Calculated properties

1. reaction RuCp2* → Ru(Cp)* + (Cp)* on Ru(10-15) precovered with 1.8 (Cp) per nm², slab area 1.69 × 10⁻¹⁴ cm² per cell: RPBE//rev-vdW-DF2 (remark: the barrier may be too high, as the path starts above the reactants' lowest state; the reactant is unbound in this method, so this means little) E_a from the adsorbed reactant 1.00 eV
2. decomposition of surface-bound BH2 to surface-bound BH and hydrogen adatom on Mo(111): r2SCAN+rVV10//rev-vdW-DF2 (remark: the same calculation in rev-vdW-DF2 missed its lab check) E_a from the adsorbed reactant 0.46 eV
3. CH* → C* + H* on I-precovered Rh(111) (6.0 I atoms/nm²), slab area 1.01 × 10⁻¹⁴ cm² per cell: rev-vdW-DF2 (remark: this method missed its lab check on clean surfaces' barriers) E_a from the adsorbed reactant 1.37 eV, reverse activation energy relative to the separately adsorbed products 0.67 eV, ΔΔE_TS (covered − clean, each vs. gas phase) 0.85 eV